| compound | system | functional | remark | result |
|---|---|---|---|---|
| freestanding (001)-oriented ZrO₂ thin film 7 cation layers thick, cut from the ferroelectric orthorhombic Pca2_1 phase | uncapped clean surfaces, c-axis polar, sides named for the polarization inherited from the bulk on cutting | r2SCAN+rVV10 | not checked against measurements; the film left that phase as it relaxed, and what it became depends on the search | effective coordination number in cation layer 7 (counted from the polarization's positive face) 4.9 |
| freestanding (011)-oriented Hf₀.₅Zr₀.₅O₂ thin film 8 cation layers thick, cut from the ferroelectric orthorhombic Pca2_1 phase | polar axis c, Hf and Zr in alternate planes, at +1.5% biaxial strain, with 1 × (OH⁻ added on the positive face and H⁺ added on the negative face) per 39 Å² cell | r2SCAN+rVV10 | not checked against measurements | effective coordination number in cation layer 7 (counted from the polarization's positive face) 6.7; effective coordination number in cation layer 8 (counted from the polarization's positive face) 5.2 |
| freestanding (011)-oriented HfO₂ thin film 8 cation layers thick, cut from the ferroelectric orthorhombic Pca2_1 phase | polar c axis, F⁻ adsorption on the positive face and H⁺ adsorption on the negative face, 1 of each per 37 Å² surface cell | r2SCAN+rVV10 | not checked against measurements | effective coordination number in cation layer 7 (counted from the polarization's positive face) 6.9; effective coordination number in cation layer 8 (counted from the polarization's positive face) 5.3 |